DFT results

Compound & Symmetry & Theory & Hole mass (harmonic mean over directions) [m_e] \\
\hline
K3PCl6 & Fm-3m & DFT (r2SCAN) & 1.501 \\